Calculated properties

formula; space group; case; functional; result
Pb3Si5; Pmm2; +2% biaxial strain in the (001) plane; PBE; atomic volume 27.9 Å³ per atom
Mo2Zr2C3N; R-3m; -; LDA; computed energy gap 0.00 eV
carbon dioxide (CO2); Fd-3m; -; LDA; computed lowest direct bandgap 4.494 eV
Hf2Zr2S3Se5; -; sheet; HSE06; computed energy gap 1.26 eV